Calculations on Ca7Si2Sb2 (R-3m) with r2SCAN yield a formation enthalpy of -0.84 eV atom⁻¹.

Calculations on lanthanum nickel manganite (Fm-3m) with r2SCAN yield a theoretical density of 7.10 g/cm^3, an E_compound − E_competing phases of 29 meV per atom and an E_coh per atom of 6.09 eV atom⁻¹.